B₂AsN in P4̄m2
functional: r²SCAN
polycrystalline shear wave velocity: 5.920 km/s
Debye characteristic temperature from elastic data: 918.9 K

In₂SnAs in P6₃/mmc
functional: LDA
DOS near EF (about ±0.2 eV): 0.436 states/eV per atom

GeSi₅ in P2/c
functional: PET-OMat-S (machine-learned potential)
formation energy per atom: 0.01 eV/atom

YPd₂Mg₃ in P6/mmm
functional: HSE06
cell volume per atom: 20.1 Å³/atom

FeNiGa₂ in P4/mmm
functional: r²SCAN
DOS near EF (about ±0.2 eV): 0.428 states/eV per atom
average electron speed at the Fermi level: 3.558 10⁵ m/s

MgCdPt3Si in R3m
functional: PET-OMAD-S (machine-learned potential)
cell volume per atom: 16.1 Å³/atom

Hf₂SnSiO₈ in Cmm2
functional: r²SCAN
calculated density: 7.884 g/cm3
mean nearest-neighbour distance: 1.912 Å
unit cell dimension a: 6.546 Å
b-axis length: 6.588 Å
lattice parameter c: 6.171 Å
mean Sn-site bond distance (CN = 6): 2.067 Å

eriochalcite (H₄CuO₂Cl₂), at a pressure of 2.5 GPa
functional: PBEsol0
magnetic moment: 0.11 μB per atom